Simulation summary

r²SCAN+rVV10 predicts that SnAu3Sr2 (space group Pmm2) has a shear modulus of 24 GPa and a Young's modulus of 64 GPa.